According to HSE06, ZnCu2Ag (space group P4/mmm) has an elastic stiffness constant C13 of 95.99 GPa, an elastic stiffness constant C33 of 131.6 GPa, an elastic stiffness constant C44 of 61.62 GPa, a Hill-averaged Poisson ratio of 0.341, a vL (polycrystal) of 4.221 km/s and a transverse sound velocity vt of the polycrystalline aggregate of 2.075 km/s.

At the PET-OMAD-S (machine-learned potential) level, CaRu2BPb2 (space group P4/mmm) shows an atomic volume of 19.2 Å³ per atom.

According to PET-OMat-S (machine-learned potential), Hf₄Fe₄Au₂Rh₂AlIn₃ (space group Fmm2) has a wavenumber of the lowest-lying optical phonon at the Brillouin zone centre (negative if imaginary) of 65.64 cm⁻¹.

According to LDA, C2N2Te (space group Cmce) (at 4.5 GPa) has a calculated direct band gap of 2.772 eV.

At the HSE06 level, TiAu3 (space group Pmmn) (remark: doubtful: it includes the strain energy of another functional's geometry) shows a formation energy from the elements of -0.30 eV atom⁻¹.

According to r2SCAN, ULa₂O₆ (space group P3̄m1) has a total (electronic + ionic) dielectric constant of 24.6.

At the r2SCAN level, Cu₄RuAl₅ (space group P4/mmm) shows an atomic volume of 13.0 Å³ per atom.

At the r2SCAN level, β-PbO2 (space group P42/mnm) shows an optical reflectance for 589 nm light of 19.29 %, a refractive index at 589 nm of 2.406, an extinction coefficient at 589 nm of 0.568, a refractive index at 193 nm of 1.699 and an extinction coefficient at 193 nm of 0.832. When PbO2 (P42/mnm) is measured, the refractive index is 2.229 (plattnerite, at 589 nm, single value).

At the PET-OMat-S (machine-learned potential) level, Mg₃Be₂Se₄Te (space group R3m) (remark: without LO-TO splitting) shows a highest optical phonon frequency at Γ of 529 cm⁻¹.

According to MACE-MPA-0 (machine-learned potential), Al₈As₇Sb (space group I4̄2m) has a wavenumber of the lowest-lying optical phonon at the Brillouin zone centre (negative if imaginary) of 77.42 cm⁻¹.

According to r2SCAN, CrMo₄Ni (space group P3m1) (using the WMo₄Ni cell parameters) (remark: doubtful: the run may have ended in a false, metastable or unconverged electronic or spin state) has a net spin moment of 0.00 μ_B/atom.

At the LDA level, Co₂Se (space group Cmcm) shows a net spin moment of 0.65 μ_B/atom.

According to MACE-MPA-0 (machine-learned potential), Sc₅Au₃ (space group P4/mmm) has a formation energy from the elements of -0.58 eV atom⁻¹.

According to rVV10, C₁₂H₁₆CdN₂S₈ (space group C2/m) (-1.6% equibiaxial strain in (010)) has a strain energy of 0.629 meV per atom and a mean in-plane normal stress in the tension-positive convention of -0.458 GPa.

According to r2SCAN, ZrSi₆CGe₆ (space group R3m) has an average DOS within approximately ±0.4 eV of the Fermi level of 0.292 states/eV per atom.

At the LAK level, TaNbN₂ (space group Pmma) (remark: doubtful: it includes the strain energy of another functional's geometry) shows a formation energy from the elements of -1.11 eV atom⁻¹.

According to rev-vdW-DF2, Sc₃TeS₂ (space group P3̄m1) (-2.25% equibiaxial strain in (0001)) has an atomic volume of 21.6 Å³ per atom.

According to PBEsol, rutile tungsten dioxide (+1% biaxial (100) strain at constant perpendicular cell length) has a calculated bandgap of 0.00 eV.

According to PBEsol, ScZrP₂ (space group R3̄m) (-2.4% axial strain in the [0001] direction) has an atomic volume of 17.8 Å³ per atom.

At the SCAN level, CaTlInPbI₆ (space group R3) shows a calculated direct band gap of 2.921 eV.

According to MACE-MPA-0 (machine-learned potential), TiNbAl₆ (space group Cmme) has an atomic volume of 15.5 Å³ per atom.

At the r2SCAN level, MnSi2 (space group Fm-3m) shows a net spin moment of 0.72 μ_B/atom.

At the MS0 level, KMoBr₆ (space group R3̄m) shows a directionally averaged hole effective mass (harmonic mean) of 8.188 m_e and a largest local magnetic moment (spin contribution) of 0.930 μB.

According to PBEsol, SnC₉Si₂ (space group P4̄m2) has a formation energy from the elements of 0.71 eV atom⁻¹.